Ge:Be (Fd-3m, 3.12 at.% substitutional, N_Be = 1.4×10²¹ cm⁻³), non-SOC calculation, ordered array of neutral impurities, host at its undoped r2SCAN lattice constants, conduction band edge defined at L | LAK on r2SCAN geometries (remark: not checked against measurements) | energy difference between the valence band edge and the Fermi level (E$_v$ − E$_F$) 0.725 eV | conduction band edge energy measured from the Fermi level 1.406 eV